Crystal & Space group & Method & Bulk modulus B0 [GPa] \\
\hline
V2AsSe & P-6m2, no. 187 & DFT (r2SCAN) & 90 \\
TiAl6NiO12 & R3, no. 146 & DFT (r2SCAN) & 247 \\